First-principles data

According to PET-OMat-S (machine-learned potential), Cd₄HgSe₂Te₃ (space group #160) (remark: without LO-TO splitting) has a top optical phonon of 173 cm-1. According to DFT-HSE06, Rh_Ta in rocksalt tantalum carbide (1 out of 16) has a density of states within about 0.4 eV of the Fermi level of 0.273 states/eV per atom. At the DFT-HSE06 level, BaPt4In6 (space group P-6m2) shows a density of states within about 0.4 eV of the Fermi level of 0.284 states/eV per atom. According to rev-vdW-DF2, Sc substituting for Zr in Mg3ZrCu4 (space group R-3m) (1 in 4) has a density of states within about 0.4 eV of the Fermi level of 0.441 states/eV per atom. At the HISS level, Cs₂HgSnTe₄ (100) (space group #121) (film thickness 4.5 Å) shows an electron affinity of 3.23 eV. According to DFT (LDA), Ag₂CuAsS₄ (space group #82) has a computed widest gap near the Fermi level of 0.209 eV and a computed gap between filled and empty levels of 0.209 eV. At the DFT-r2SCAN level, BaCaCdPAs (space group #36) shows a hole mass (harmonic mean over directions) of 0.438 m_e. At the r2SCAN+SOC level, Pd₂CuIn₄ (space group #166) shows a density of states within about 0.4 eV of the Fermi level of 0.414 states/eV per atom. According to GFN1-xTB (tight binding), As_Si in Ge₅Si (space group #157) (25% As-doped) has a computed gap between filled and empty levels of 0.000 eV. At the DFT-HSE06 level, a neutral Rh vacancy in Mg2HfZrRh4 (space group P4/mmm) (32-atom cell) shows a density of states within about 0.4 eV of the Fermi level of 0.296 states/eV per atom. At the BEEF-vdW level, N_C (next to 4 Ge) in Ge₆Si₅C₃ (space group #8) (1 out of 6) shows a density of states within about 0.4 eV of the Fermi level of 0.104 states/eV per atom. At the r2SCAN+SOC level, Ta₅Au (100) (space group #65) (film thickness 6.9 Å) (remark: doubtful: it includes the strain energy of another functional's geometry) shows a surface energy of 2.82 J/m2.